Simulation summary

Calculations on Dy6CoTe2 [Amm2, No. 38] with DFT (r2SCAN) yield a G of 36 GPa and a Young modulus of 89 GPa.